{"compound": "monoclinic lithium lead niobium oxide Li11PbNb4O16", "space_group": "P2, #3", "method": "rVV10", "max. atomic spin moment ms [μ_B]": 0.699}
{"compound": "tetragonal La-Pd-In-Sn compound La2Pd3InSn4", "space_group": "P-4m2, #115", "system": "neutral In on the Sn site (site 1 of 3), 30 atoms per supercell", "method": "r2SCAN+SOC", "N(E) within ~0.4 eV of EF [states/eV per atom]": 0.371}
{"compound": "tetragonal Be1 N2 O1 Sr3", "space_group": "P4/mmm, #123", "method": "r2SCAN+rVV10", "CBM effective mass [mₑ]": 0.32}
{"compound": "TiCrAs", "space_group": "P-62m", "system": "P substituting for As (next to 6 Cr and 3 Ti), 1 in 9", "method": "DFT (LDA)", "remark": "doubtful: it includes the strain energy of another functional's geometry", "ΔE_sub [eV]": -1.54}
{"compound": "monoclinic Y-Rh-Sn compound Y2RhSn", "space_group": "P21/m, #11", "system": "(100) slab, 11.6 Å slab", "method": "r2SCAN+D3(BJ)", "calculated energy band gap [eV]": 0.00}
{"compound": "monoclinic Li-Ba-Ca-Bi compound Li2BaCaBi2", "space_group": "C2/m, #12", "method": "DFT-HSE06", "calculated energy band gap [eV]": 0.69}
{"compound": "tetragonal Ta-Nb-Mo compound TaNb2Mo3", "space_group": "P4/mmm, #123", "method": "r2SCAN+SOC", "remark": "doubtful: it includes the strain energy of another functional's geometry", "formation energy from the elements [eV/atom]": -0.16}
{"compound": "orthorhombic Sb3 Sn4 Te1", "space_group": "Cmmm, #65", "system": "I-on-Te substitution, on 1 of 4 sublattice sites", "method": "PET-MAD-S 1.6 (machine-learned potential)", "ΔE_sub [eV]": -0.25}
{"compound": "rhombohedral Ta-Mo compound Ta6Mo", "space_group": "R-3, #148", "system": "(10-10) slab, 10.5 Å slab", "method": "EAM (force field)", "specific surface energy [J m-2]": 2.23}
{"compound": "triclinic barium tungsten nitride BaWN3", "space_group": "P1, #1", "system": "C-on-N substitution (site 6 of 6), C doping level: 8.33%", "method": "WC", "remark": "doubtful: the moment doesn't fit the electron count, so bands are partly filled on this k-mesh", "total spin moment per cell [μ_B]": 0.667, "max. atomic spin moment ms [μ_B]": 0.175}
{"compound": "monoclinic At6 La1 Li3", "space_group": "C2, #5", "system": "neutral vacancy on the Li sublattice (site 2 of 3), 30 atoms per supercell", "method": "optPBE-vdW", "remark": "doubtful: the moment doesn't fit the electron count, so bands are partly filled on this k-mesh", "calculated maximum gap around the Fermi energy [eV]": 2.491, "calculated HOMO-LUMO gap [eV]": 0.000}
{"compound": "cubic holmium dodecaboride (HoB12)", "space_group": "Fm-3m, #225", "method": "DFT-PBEsol", "formation energy from the elements [eV/atom]": -0.24}
{"compound": "tetragonal Nb-Co-Al compound NbCo3Al2", "space_group": "P4/mmm, #123", "method": "MACE-MPA-0 (machine-learned potential)", "second-order elastic constant C44 [GPa]": 102.0, "isotropic Poisson ratio (VRH)": 0.288, "longitudinal wave speed cL in a polycrystal [km s⁻¹]": 6.631, "shear sound speed (polycrystalline) [km s⁻¹]": 3.616, "Debye temperature (elastic) [K]": 516.2}
{"compound": "K4MgCdSn2", "space_group": "P-6m2", "system": "(11-20) surface, 10.4 Å film", "method": "r2SCAN+rVV10", "ionization energy [eV]": 2.88}
{"compound": "Cu2GeTe3", "system": "(010) film, about 13 Å thick, with S for the outermost Te", "method": "vdW-DF-C09", "work function [eV]": 4.83}
{"compound": "triclinic titanium aluminum germanide Ti4Al7Ge", "space_group": "P-1, #2", "system": "closely spaced dopants", "method": "vdW-DF3-opt1", "N(E) within ~0.4 eV of EF [states/eV per atom]": 0.521}
{"compound": "rhombohedral Mg1 S4 Te1 Zn4", "space_group": "R3m, #160", "method": "DFT (LDA)", "remark": "doubtful: the gap is so narrow that the bands may be crossed or inverted", "calculated energy band gap [eV]": 0.14}
{"compound": "tetragonal Co-Pt compound CoPt4", "space_group": "I4/mmm, #139", "system": "neutral vacancy on the Co sublattice, 25 atoms per supercell", "method": "DFT-r2SCAN", "average outward breathing displacement of the defect's nearest neighbours [Å]": -0.014, "maximum displacement of a host atom from its unrelaxed position [Å]": 0.087}
{"compound": "rhombohedral Br2 Sr2 Te1", "space_group": "R-3m, #166", "system": "neutral Te on the Br site, 35 atoms per supercell", "method": "BLYP+D3", "total spin moment per cell [μ_B]": 1, "max. atomic spin moment ms [μ_B]": 0.693}
{"compound": "tetragonal hafnium telluride HfTe4", "space_group": "P4/mcc, #124", "system": "(110) slab, 9.2 Å slab", "method": "DFT-HSE06", "calculated energy band gap [eV]": 0.70}
{"compound": "ScZrRh2", "space_group": "Fm-3m", "system": "(110) surface, 4.6 Å film", "method": "DFT-HSE06", "calculated energy band gap [eV]": 0.00}
{"compound": "tetragonal Ti-Ni-Al compound TiNi4Al5", "space_group": "P4/mmm, #123", "method": "MACE-MPA-0 (machine-learned potential)", "formation energy from the elements [eV/atom]": -0.62}
{"compound": "monoclinic zinc tungsten oxide Zn2WO4", "space_group": "C2/c, #15", "system": "(001) slab, 8.7 Å slab", "method": "DFT-PBEsol", "remark": "doubtful: the cells may differ in a second way, such as a distortion that only some of them made, so their differences needn't come from the stated change", "calculated energy band gap [eV]": 1.46}
{"compound": "tetragonal Y-Rh-Bi compound YRhBi2", "space_group": "P4/nmm, #129", "system": "(100) slab, 4.5 Å slab", "method": "DFT-r2SCAN", "work function [eV]": 4.10}